Computed values

Crystal & Case & Method & Distance between the film's outermost nuclei other than H [Å] & Shortest distance between two atoms other than H [Å] \\
\hline
zinc-blende GeSi & (110)-oriented surface, 15.9 Å film, hydrogen-capped & PBE & 13.82 & 2.410 \\